Simulation summary

* Er3 F5 O2 [No. 62]: DFT (r2SCAN) root-mean-square displacement of Er along one axis at 0 K 0.029 Å, root-mean-square displacement of O along one axis at 0 K 0.051 Å, root-mean-square displacement of F along one axis at 0 K 0.061 Å
* Ba3MgPt2O9 [P-3m1]: DFT (r2SCAN) root-mean-square displacement of Ba along one axis at 0 K 0.035 Å, root-mean-square displacement of Mg along one axis at 0 K 0.052 Å, root-mean-square displacement of Pt along one axis at 0 K 0.025 Å, root-mean-square displacement of O along one axis at 0 K 0.063 Å
* ZnC2O4 [P21/c]: DFT (r2SCAN) root-mean-square displacement of Zn along one axis at 0 K 0.051 Å, root-mean-square displacement of C along one axis at 0 K 0.053 Å, root-mean-square displacement of O along one axis at 0 K 0.060 Å
* Ca3Al3N5 [P-1]: DFT (r2SCAN) root-mean-square displacement of Ca along one axis at 0 K 0.050 Å, root-mean-square displacement of Al along one axis at 0 K 0.043 Å, root-mean-square displacement of N along one axis at 0 K 0.056 Å